Q: What does DFT (PBE) give for a (001) surface slab of HfTa₂Si₆ (about 13 Å thick ({0001} on the underlying hexagonal axes), with V for the outermost Si)?
A: The magnetic moment per atom is 0.19 μB per atom.

Q: What does DFT (PBE) give for brezinaite (Cr3S4) (C2/m)?
A: The magnetic moment per atom is 1.36 μB per atom.

Task: estimate the DFT (PBEsol) result for NdB₆(110) (Pm3̄m) (5.8 Å film).
Answer: magnetic moment per atom 0.52 μB per atom

Q: What does DFT (PBEsol) give for L12 Fe₃Ni(111) (6.1 Å film)?
A: The magnetic moment per atom is 2.12 μB per atom.

Q: What does DFT (PBE) give for the (11-20) surface of FePtNi (P3m1) (5.3 Å film)?
A: The magnetic moment per atom is 1.32 μB per atom.

Q: What does DFT (PBE) give for a (001) surface slab of Hf₂Au (about 12 Å thick, with Mn for the outermost Hf)?
A: The magnetic moment per atom is 1.51 μB per atom.

Task: estimate the DFT (PBE) result for the (100) surface of Co2NiAl (I4/mmm) (5.3 Å film).
Answer: magnetic moment per atom 0.80 μB per atom

Task: estimate the r2SCAN meta-GGA result for Ti₂Cl₃I₂Br (Pm).
Answer: magnetic moment per atom 0.00 μB per atom

Q: What does DFT (PBE) give for a (111) surface slab of CuNi₃ (about 8 Å thick)?
A: The magnetic moment per atom is 0.38 μB per atom.

Q: What does DFT (PBE) give for BaSrCuO₃ (Pmmn) (remark: doubtful)?
A: The magnetic moment per atom is 0.04 μB per atom.

Task: estimate the DFT (PBEsol) result for CoAg₂Cu(100) (Ama2) (4.3 Å film).
Answer: magnetic moment per atom 0.39 μB per atom

Task: estimate the r2SCAN meta-GGA result for antiperovskite Mn3AgN (Pm-3m).
Answer: magnetic moment per atom 2.17 μB per atom

Task: estimate the PBE+D3(BJ) result for an atomically thin sheet of CaNiPI (R3m) (3 layers).
Answer: magnetic moment per atom 0.12 μB per atom

Task: estimate the DFT (PBEsol) result for Fe₂CoPd(001) (Cmcm) (6.1 Å film).
Answer: magnetic moment per atom 2.03 μB per atom

Q: What does DFT (PBE) give for a (001) surface slab of PtAl (about 10 Å thick, with Co for the outermost Al)?
A: The magnetic moment per atom is 0.29 μB per atom.

Task: estimate the DFT (PBE) result for L12 Fe₃Pt.
Answer: magnetic moment per atom 2.15 μB per atom
When it is measured, the saturation moment per atom is 2.2 μB (Cu3Au (L1_2) type, ordered, extrapolated to 0 K, magnetization).

Q: What does r2SCAN meta-GGA give for CoAgAl(112̄0) (P3m1) (5.6 Å film)?
A: The magnetic moment per atom is 0.52 μB per atom.

Q: What does DFT (PBEsol) give for KMgNiO₆I(112̄0) (P312) (10.4 Å film) (remark: doubtful: two programs disagree under PBEsol)?
A: The magnetic moment per atom is 0.00 μB per atom.

Q: What does WC give for LaAlFe₂O₆ (R32)?
A: The magnetic moment per atom is 0.60 μB per atom.

Task: estimate the r2SCAN meta-GGA result for Mn₂P (P6̄2m).
Answer: magnetic moment per atom 1.66 μB per atom

Task: estimate the DFT (PBEsol) result for Na₄Ni₂AlGaF₁₄ (C2/m) (remark: not the ground state).
Answer: magnetic moment per atom 0.18 μB per atom

Task: estimate the optB88-vdW result for Cd₃CoSe₄ (Amm2).
Answer: magnetic moment per atom 0.38 μB per atom

Q: What does DFT-LDA give for FePt₂Ni(110) (P4/mmm) (7.7 Å film)?
A: The magnetic moment per atom is 1.10 μB per atom.

Task: estimate the DFT (PBE) result for WVO₄(010) (Cmmm) (6.9 Å film).
Answer: magnetic moment per atom 0.38 μB per atom

Task: estimate the DFT-LDA result for the (001) surface of Co (Fm-3m) (8.7 Å film).
Answer: magnetic moment per atom 1.64 μB per atom

Task: estimate the TPSS result for TiBrCl (P4/nmm).
Answer: magnetic moment per atom 0.67 μB per atom

Task: estimate the r2SCANh result for Mn₂V₂O₇ (C2/m).
Answer: magnetic moment per atom 0.91 μB per atom

Q: What does r2SCAN meta-GGA give for FeCo₂Ni₂ (C2/m)?
A: The magnetic moment per atom is 1.56 μB per atom.

Q: What does PBE+U give for a (100) film of VO2 (about 9 Å thick)?
A: The magnetic moment per atom is 0.33 μB per atom.

Task: estimate the DFT-LDA result for MnP-type CrAs.
Answer: magnetic moment per atom 1.00 μB per atom
As measured, CrAs (zincblende, F-43m) has a saturation moment per atom of 1.5 μB (film, 300 K, epitaxial on GaAs(001), field in plane, SQUID magnetometry).

Task: estimate the DFT-LDA result for Mn₂Sb(100) (P4/nmm) (3.9 Å film) (remark: not the ground state).
Answer: magnetic moment per atom 2.20 μB per atom

Q: What does DFT (PBEsol) give for Mn₃Ge(111) (Pm3̄m) (8.3 Å film) (remark: doubtful)?
A: The magnetic moment per atom is 1.31 μB per atom.